Calculated properties

## Hf4ZrC5 [I4/m]
Eliashberg theory (on r²SCAN's linear response, with PBEsol's spin-orbit correction) results
Sommerfeld coefficient γ (r2SCAN, SOC-corrected where applicable): 2.84 mJ/(mol K²)
anisotropic Migdal–Eliashberg critical temperature T_c (r²SCAN, SOC-corrected where applicable): 0.0 K
electron-phonon coupling constant: 0.17
superconducting critical temperature T_c (isotropic Migdal–Eliashberg, r2SCAN, with any spin–orbit coupling correction): 0.0 K
λ⟨ω²⟩ (r2SCAN, with any SOC correction): 462 meV²
electron-phonon-coupling-weighted log-average phonon energy: 39.4 meV